1. ε-Ti2N (P42/mnm): DFT-r2SCAN negative of the reaction energy with solid Cu 0.02 eV per Cu atom, first-stage gravimetric Cu uptake capacity 185.3 %
2. Ge(100) [Fd-3m] covered by Ca2AsI(10-14) [R-3m]: r2SCAN+rVV10 with HSE06 band edges valence-band edge of Ca2AsI above that of Ge -1.05 eV, conduction-band edge of Ca2AsI above that of Ge 0.386 eV
3. CaSe(100) [Fm-3m] covered by TiS2(0001) [P-3m1]: r2SCAN+rVV10 with HSE06 band edges valence-band edge of TiS2 above that of CaSe -0.255 eV, conduction-band edge of TiS2 above that of CaSe -2.49 eV
4. WSi2(001) [I4/mmm] on top of TaN(100) [Fm-3m], coincidence cell 2: r2SCAN+rVV10 ideal work of separation (W_sep) 2.78 J m-2, minimum distance across the interface d_min 2.54 Å, ΔΦ (WSi2 relative to TaN) 1.45 eV